Σ89 (994)[1-10] symmetric tilt grain boundary in bcc Ta by LAK + Landauer transport (remark: the same calculation in r2SCAN missed its lab check; may depend on the cell's size) => area-normalized resistance 1.16 fΩ m², 1 − T̄ (T̄ = mean electron transmission probability) 65.3 %, ballistic Landauer conductance per unit area 0.5648 ×10¹⁵ S/m²
the CsCl-type RuAl(110) / 7 atomic planes of N-terminated rock-salt TaN(111) / CsCl-type RuAl(110) junction, listed from the bottom up, matched at 8:12:8 surface cells, strained by up to 3%, each crystal's close-packed rows turned from the last one's by 7° then 7° by r2SCAN + Landauer transport (remark: this method missed its lab check on sharp joins of pure metals; an idealized interface; a form of nearly equal energy has another resistance; a layer is distorted or partly rebuilt; it has moments that may be an artifact) => area-normalized resistance 28.5 fΩ m², 1 − T̄ (T̄ = mean electron transmission probability) 97.5 %, ballistic Landauer conductance per unit area 0.03422 ×10¹⁵ S/m²